Calculated properties

| Crystal | Symmetry | Case | Theory | Result |
|---|---|---|---|---|
| rock-salt YAs | - | keeping the YP lattice | r2SCAN | DOS within ~0.2 eV of EF 0.089 states/eV per atom |
| Se | P3121 | -3% (0001) biaxial strain | r2SCAN+rVV10 | E_strain 3.834 meV/atom; avg. in-plane stress (+ = tension) -0.724 GPa |
| ordered Ga0.5Al0.5P0.5Sb0.5 | Pm | - | PET-OMat-S (machine-learned potential) | atomic volume 25.1 Å3/atom |
| ordered Al0.625Ga0.375N | P-4 | -3.6% (100) biaxial strain | HSE06@PBE | computed minimum direct band gap 4.428 eV |